We ran r²SCAN on germanium-site rhodium in stannite-type Cu2ZnGeSe4 (1 in 4) and found that its lattice constant a is 5.591 Å, its lattice constant c is 11.08 Å, its mean distance from the doped site to its 4 nearest neighbours is 2.386 Å and its change in volume per atom is -0.514 %.
We ran PET-OMat-S (machine-learned potential) on a neutral W-on-In antisite in Ti2WIn in P4/mmm (32-atom cell, from the pure elements) and found that its formation energy is 1.31 eV.
When Sn substituting for In (4-fold site) in In2Te3 in P1 (1 in 14) is calculated with LDA (remark: doubtful: it includes the strain energy of another functional's geometry), the substitution energy is 0.21 eV.
When orthorhombic La7Bi3N2 in Cmmm, no. 65 is calculated with HISS, the density of states within about 0.4 eV of the Fermi level is 0.626 states/eV per atom.